Formula & Symmetry & Method & v$_L$ (polycrystal) [km/s] & Polycrystalline shear wave velocity v$_s$ [km/s] & Debye temperature θ$_D$ calculated from elastic constants [K] \\
\hline
TaNbN & Pca21 & PBEsol, from the elastic constants & 6.39 & 3.57 & 501 \\